Calculated properties

[DFT (r2SCAN)] B2 ScAl: n(Sc 3d) per atom summed over filled states = 2.0, barycentre of the filled part of the Sc 3d band referenced to the Fermi energy = -1.92 eV, n(Al 3p) per atom summed over filled states = 2.4, barycentre of the filled part of the Al 3p band referenced to the Fermi energy = -2.76 eV